Q: What does ωB97X-D3(BJ) give for the transition state of the gas-phase reaction Si(OCH3)3(CH2CH2CH3) + SiH3NHSiH3 → Si(OCH3)2(N(SiH3)2)(CH2CH2CH3) + CH3OH (singlet path; second reactant: a molecular model of an imide bridge; surface modeled: silicon nitride)?
A: The Si-O distance (breaking bond) is 1.82 Å, the Si-O Mayer bond order (breaking bond) is 0.75, the H-N distance (breaking bond) is 1.45 Å, the H-N Mayer bond order (breaking bond) is 0.28, the Si-N distance (forming bond) is 1.99 Å and the Si-N Mayer bond order (forming bond) is 0.71.

Q: What does B3LYP-D4/C-PCM give for the second intermediate in the aqueous cleavage of the Si-O bond of Si(OH)3-OSiF3 (a cluster model of SiO2) by water (helped by H3PO4) (3 further explicit waters, etchant at 1 mol/L, associative path; at this point: adduct)?
A: The Si-O distance (bond to the leaving group) is 1.787 Å.

Q: What does B3LYP-D4/C-PCM give for the third transition state in the aqueous cleavage of the Si-O bond of Si(OH)3-OCH3 (a cluster model of deposited SiO2) by HF (3 further explicit waters, etchant at 1 mol/L, associative path; at this point: Si-O breaks)?
A: The Si-O distance (bond to the leaving group) is 2.198 Å and the magnitude of the imaginary frequency is 120 cm-1.

Q: What does B3LYP-D4/C-PCM give for the third TS of the aqueous Si(OSiH3)2(OH)-OSiH3 + HF reaction (Si-O bond-breaking pathway, cluster model of SiO2) (3 further explicit waters, etchant at 1 mol/L, associative path; at this point: Si-O breaks)?
A: The Si-O distance (bond to the leaving group) is 2.283 Å and the magnitude of the imaginary frequency is 126 cm-1.

Q: What does B3LYP-D4/C-PCM give for the third transition state in the aqueous cleavage of the Si-O bond of Si(OH)3-OSn(OH)3 (a cluster model of a silicate of Sn) by H3PO4 (3 further explicit waters, etchant at 1 mol/L, associative path; at this point: H transfer)?
A: The Si-O distance (bond to the leaving group) is 1.691 Å and the magnitude of the imaginary frequency is 817 cm-1.

Task: estimate the B3LYP-D4/C-PCM result for the second transition state in the aqueous cleavage of the Si-O bond of Si(C2H5)(OH)2-OSiH3 (a cluster model of a low-k film or a silane's monolayer) by HF2⁻ (3 further explicit waters, etchant at 1 mol/L, associative path; at this point: Si-O breaks and H transfer).
Answer: Si-O distance (bond to the leaving group) 2.240 Å and magnitude of the imaginary frequency 118 cm-1

Task: estimate the B3LYP-D4/C-PCM result for the first transition state in the aqueous cleavage of the Si-O bond of SiH2(OSiH3)-OSiH3 (a cluster model of hydrogen silsesquioxane) by water (3 further explicit waters, in pure water, associative path; at this point: Si-O forms) (remark: the vibrations don't confirm a saddle).
Answer: Si-O distance (bond to the leaving group) 1.657 Å, magnitude of the imaginary frequency 26 cm-1, Si-O distance (forming bond) 2.232 Å and angle between the forming bond and the bond to the leaving group 84 degrees

Task: estimate the B3LYP-D4/C-PCM result for the third transition state in the aqueous cleavage of the Si-O bond of Si(OH)F2-OSiH3 (a cluster model of SiO2) by water (helped by HF) (3 further explicit waters, etchant at 1 mol/L, associative path; at this point: H transfer).
Answer: Si-O distance (bond to the leaving group) 1.844 Å and magnitude of the imaginary frequency 525 cm-1

Task: estimate the B3LYP-D4/C-PCM result for the second transition state in the aqueous cleavage of the Si-O bond of Si(OH)3-OC2H5 (a cluster model of deposited SiO2) by HF2⁻ (3 further explicit waters, etchant at 1 mol/L, associative path; at this point: 2 H transfers).
Answer: Si-O distance (bond to the leaving group) 1.805 Å and magnitude of the imaginary frequency 579 cm-1

Task: estimate the B3LYP-D4/C-PCM result for the third transition state in the aqueous cleavage of the Si-O bond of Si(OH)2-O in the ring Si(OH)2O(Si(OH)2O)2 (a cluster model of strained SiO2) by HF with H3O⁺ (3 further explicit waters, etchant at 1 mol/L, its parts already together, associative path; at this point: Si-O breaks).
Answer: Si-O distance (bond to the leaving group) 2.200 Å and magnitude of the imaginary frequency 107 cm-1

Q: What does B3LYP-D4/C-PCM give for the second transition state in the aqueous cleavage of the Si-O bond of Si(CH2SiH3)(OH)2-OSiH3 (a cluster model of a low-k film or a silane's monolayer) by HF with H3O⁺ (3 further explicit waters, etchant at 1 mol/L, its parts already together, associative path; at this point: H transfer)?
A: The Si-O distance (bond to the leaving group) is 1.652 Å and the magnitude of the imaginary frequency is 392 cm-1.

Task: estimate the B3LYP-D4/C-PCM result for the first intermediate (INT1) of the Si(OSiH3)F2-OSiH3 + NH2O⁻ reaction in water (Si–O bond cleavage, cluster model of SiO2) (3 further explicit waters, etchant at 1 mol/L, associative path; at this point: adduct).
Answer: Si-O distance (bond to the leaving group) 1.680 Å

Q: What does B3LYP-D4/C-PCM give for the fourth transition state in the aqueous cleavage of the Si-O bond of Si(OH)F2-OSiH3 (a cluster model of SiO2) by H2F3⁻ (3 further explicit waters, etchant at 1 mol/L, associative path; at this point: H transfer)?
A: The Si-O distance (bond to the leaving group) is 1.838 Å and the magnitude of the imaginary frequency is 76 cm-1.

Task: estimate the B3LYP-D4/C-PCM result for the third intermediate in the aqueous cleavage of the Si-O bond of Si(OH)F2-OSi(OH)3 (a cluster model of SiO2) by HF2⁻ (3 further explicit waters, etchant at 1 mol/L, associative path; at this point: adduct).
Answer: Si-O distance (bond to the leaving group) 2.020 Å

Q: What does B3LYP-D4/C-PCM give for the intermediate in the aqueous cleavage of the Si-O bond of Si(OH)-O at a corner of the cage Si4O6, whose other corners bear H (a cluster model of SiO2) by OH⁻ (3 further explicit waters, etchant at 1 mol/L, associative path; at this point: adduct)?
A: The Si-O distance (bond to the leaving group) is 1.729 Å.

Q: What does B3LYP-D4/C-PCM give for the first transition state in the aqueous cleavage of the Si-O bond of Si(OSi(OH)3)2(OH)-OSi(OH)3 (a cluster model of SiO2) by HF2⁻ (3 further explicit waters, etchant at 1 mol/L, associative path; at this point: Si-F forms and H transfer)?
A: The Si-O distance (bond to the leaving group) is 1.644 Å, the magnitude of the imaginary frequency is 160 cm-1, the Si-F distance (forming bond) is 2.153 Å and the angle between the forming bond and the bond to the leaving group is 82 degrees.

Task: estimate the B3LYP-D4/C-PCM result for the second transition state in the aqueous cleavage of the Si-O bond of Si(OH)3-OH by HF with HCl (3 further explicit waters, etchant at 1 mol/L, its parts already together, associative path; at this point: 2 H transfers).
Answer: Si-O distance (bond to the leaving group) 1.672 Å and magnitude of the imaginary frequency 533 cm-1

Task: estimate the B3LYP-D4/C-PCM result for the intermediate in the aqueous cleavage of the Si-O bond of Si(OSiH3)2(SiH3)-OSiH3 (a cluster model of silicon's native oxide) by HF2⁻ (3 further explicit waters, etchant at 1 mol/L, associative path; at this point: adduct).
Answer: Si-O distance (bond to the leaving group) 1.764 Å, Si-F distance (new bond) 1.801 Å and angle between the new bond and the bond to the leaving group 179 degrees

Q: What does B3LYP-D4/C-PCM give for the second transition state in the aqueous cleavage of the Si-O bond of Si(CH2SiH3)(OH)2-OSiH3 (a cluster model of a low-k film or a silane's monolayer) by F⁻ (3 further explicit waters, etchant at 1 mol/L, associative path; at this point: Si-O breaks)?
A: The Si-O distance (bond to the leaving group) is 2.327 Å and the magnitude of the imaginary frequency is 169 cm-1.

Q: What does B3LYP-D4/C-PCM give for TS1 for Si-O cleavage of Si(OH)2F-OSi(OH)3 (SiO2 cluster model) by H3PO4 + H3O⁺ in aqueous solution (3 further explicit waters, etchant at 1 mol/L, its parts already together, associative path; at this point: Si-O forms)?
A: The Si-O distance (bond to the leaving group) is 1.615 Å, the magnitude of the imaginary frequency is 164 cm-1, the Si-O distance (forming bond) is 2.266 Å and the angle between the forming bond and the bond to the leaving group is 83 degrees.

Q: What does B3LYP-D4/C-PCM give for the second intermediate in the aqueous cleavage of the Si-O bond of Si(OH)2F-OSi(OH)3 (a cluster model of SiO2) by acid hydrolysis with H3O⁺ (3 further explicit waters, etchant at 1 mol/L, associative path; at this point: adduct)?
A: The Si-O distance (bond to the leaving group) is 1.723 Å.

Task: estimate the B3LYP-D4/C-PCM result for the fourth transition state in the aqueous cleavage of the Si-O bond of SiF3-OSiH3 (a cluster model of SiO2) by NH2O⁻ (3 further explicit waters, etchant at 1 mol/L, associative path; at this point: Si-O forms).
Answer: Si-O distance (bond to the leaving group) 1.705 Å, magnitude of the imaginary frequency 105 cm-1, Si-O distance (forming bond) 2.698 Å and angle between the forming bond and the bond to the leaving group 76 degrees

Q: What does B3LYP-D4/C-PCM give for the first intermediate in the aqueous cleavage of the Si-O bond of Si(OSiH3)(OH)2-OSiH3 (a cluster model of SiO2) by HF with H3O⁺ (3 further explicit waters, etchant at 1 mol/L, its parts already together, associative path; at this point: adduct)?
A: The Si-O distance (bond to the leaving group) is 1.646 Å, the Si-F distance (new bond) is 1.706 Å and the angle between the new bond and the bond to the leaving group is 94 degrees.

Q: What does B3LYP-D4/C-PCM give for the second intermediate in the aqueous cleavage of the Si-O bond of Si(OH)2F-OSiH3 (a cluster model of SiO2) by HF with acetic acid (3 further explicit waters, etchant at 1 mol/L, its parts already together, associative path; at this point: adduct)?
A: The Si-O distance (bond to the leaving group) is 1.907 Å.

Task: estimate the B3LYP-D4/C-PCM result for the second transition state in the aqueous cleavage of the Si-O bond of Si(OSiH3)2(CH3)-OSiH3 (a cluster model of a low-k organosilicate) by HF2⁻ with NH4⁺ (3 further explicit waters, etchant at 1 mol/L, its parts already together, associative path; at this point: Si-O breaks and H transfer).
Answer: Si-O distance (bond to the leaving group) 2.127 Å and magnitude of the imaginary frequency 64 cm-1

Task: estimate the B3LYP-D4/C-PCM result for the third transition state in the aqueous cleavage of the Si-O bond of SiF3-OSiH3 (a cluster model of SiO2) by HF with H3PO4 (3 further explicit waters, etchant at 1 mol/L, its parts already together, associative path; at this point: 2 H transfers).
Answer: Si-O distance (bond to the leaving group) 1.791 Å and magnitude of the imaginary frequency 584 cm-1

Q: What does B3LYP-D4/C-PCM give for the third intermediate in the aqueous cleavage of the Si-O bond of Si(OSiH3)(OH)2-OSiH3 (a cluster model of SiO2) by water (helped by NH4⁺) (3 further explicit waters, etchant at 1 mol/L, associative path; at this point: adduct)?
A: The Si-O distance (bond to the leaving group) is 2.012 Å.

Q: What does B3LYP-D4/C-PCM give for the first intermediate along the pathway for aqueous Si–O cleavage by HF in SiO2 modeled as the Si(OSiH3)(OH)2-OSiH3 cluster (2 further explicit waters, etchant at 1 mol/L, associative path; at this point: adduct)?
A: The Si-O distance (bond to the leaving group) is 1.795 Å, the Si-F distance (new bond) is 1.736 Å and the angle between the new bond and the bond to the leaving group is 180 degrees.

Task: estimate the B3LYP-D4/C-PCM result for the first transition state in the aqueous cleavage of the Si-O bond of Si(OSiH3)2(CH3)-OSiH3 (a cluster model of a low-k organosilicate) by H2F3⁻ (3 further explicit waters, etchant at 1 mol/L, associative path; at this point: Si-F forms).
Answer: Si-O distance (bond to the leaving group) 1.653 Å, magnitude of the imaginary frequency 110 cm-1, Si-F distance (forming bond) 2.204 Å and angle between the forming bond and the bond to the leaving group 79 degrees

Q: What does B3LYP-D4/C-PCM give for TS1 for Si-O hydrolysis of Si(OSiH3)3-OSiH3 (SiO2 cluster model) in water (3 further explicit waters, in pure water, associative path; at this point: Si-O forms)?
A: The Si-O distance (bond to the leaving group) is 1.643 Å, the magnitude of the imaginary frequency is 80 cm-1, the Si-O distance (forming bond) is 2.188 Å and the angle between the forming bond and the bond to the leaving group is 80 degrees.

Task: estimate the ωB97X-D3(BJ) result for the gas-phase reaction SiHCl3 + CH3OH → SiCl3OCH3 + H2.
Answer: Si-O distance (new bond in the first product) 1.61 Å, Si-O Mayer bond order (new bond in the first product) 1.29, Hirshfeld charge on the Si in the first product 0.40 e, H-H distance (new bond in the second product) 0.76 Å and H-H Mayer bond order (new bond in the second product) 1.00

Task: estimate the B3LYP-D4/C-PCM result for the third transition state in the aqueous cleavage of the Si-O bond of Si(OH)2F-OSiH3 (a cluster model of SiO2) by water (helped by F⁻) (3 further explicit waters, etchant at 1 mol/L, associative path; at this point: Si-O breaks and H transfer).
Answer: Si-O distance (bond to the leaving group) 1.911 Å and magnitude of the imaginary frequency 74 cm-1